| Formula | Space group | System | Theory | Remark | Quadrupole coupling eQVzz/h of ⁴⁷Ti [MHz] |
|---|---|---|---|---|---|
| tetragonal STO | - | Ru at the Ti position (Ru(Ti)), charge -1, spin 1/2, about C4h symmetry, nucleus: Ti with 6 O at 1.90 to 1.99 Å, 3.88 Å from the atom with the most spin, mean of 4 alike | r2SCAN on HSE06 geometries | not checked against measurements; some of the distortion may be the host's own; the sign means little, as η is near 1 | 4.57 |
| wurtzite aluminum nitride | - | Mg-Ti pair (Mg(Al)–Ti(Al)), charge +1, spin 1/2, about Cs symmetry, nucleus: Ti with 4 N at 1.88 to 1.93 Å, part of the defect, 4.99 Å from the atom with the most spin | PBEsol on HSE06 geometries | not checked against measurements | 10.8 |
| 4H-silicon carbide | P63mc | Be-Ti pair (Be(Si)–Ti(Si)), 4H polytype, charge 0, spin 1, on the hexagonal site of Si and the quasi-cubic site of Si, about Cs symmetry, nucleus: Ti with 4 C at 1.99 to 2.06 Å, part of the defect, 4.33 Å from the atom with the most spin | r2SCAN on HSE06 geometries | not checked against measurements | 15.4 |
| periclase (magnesium oxide) | - | B-Ti pair (B(Mg)–Ti(Mg)), charge +2, spin 1/2, about C1 symmetry, nucleus: Ti with 6 O at 1.97 to 2.15 Å, part of the defect and with the most spin | r2SCAN on HSE06 geometries | not checked against measurements | 35.4 |
| zircon-type hafnium silicate | - | Ti-vacancy pair (Ti(Hf)–V(O)), charge +1, spin 1/2, about Cs symmetry, nucleus: Ti with 7 O at 2.02 to 2.50 Å, part of the defect and with the most spin | DD-PBE0 on HSE06 geometries | not checked against measurements | -36.5 |
| monoclinic zirconium dioxide | - | Ti at the Zr position (Ti(Zr)), charge -1, spin 1/2, about C1 symmetry, nucleus: Ti with 7 O at 2.03 to 2.34 Å, part of the defect and with the most spin | DD-PBE0 on HSE06 geometries | not checked against measurements | 62.4 |
| monoclinic hafnia | P21/c | F-Ti pair (F(O)–Ti(Hf)), charge -1, spin 1, on the O site with 3 Hf at a mean 2.08 Å, about C1 symmetry, nucleus: Ti with 6 O at 2.13 to 2.34 Å and 1 F at 2.22 Å, part of the defect and with the most spin | r2SCAN on HSE06 geometries | not checked against measurements | 17.5 |
| HZO | Pc | F-Ti pair (F(O)–Ti(Hf)), polar orthorhombic phase, Hf and Zr in alternate (001) planes, charge +2, spin 1/2, on the O site with 1 Hf and 2 Zr at a mean 2.11 Å, about C1 symmetry, nucleus: Ti with 6 O at 1.88 to 2.11 Å and 1 F at 2.44 Å, part of the defect, 2.1 Å from the atom with the most spin | DD-PBE0 on HSE06 geometries | not checked against measurements | 46.4 |
| anatase (titanium dioxide) | - | vanadium at the Ti position, charge 0, spin 1/2, about Cs symmetry, nucleus: Ti with 6 O at 1.90 to 1.99 Å, 3.77 Å from the atom with the most spin, mean of 2 alike | PBEsol on HSE06 geometries | not checked against measurements | 7.41 |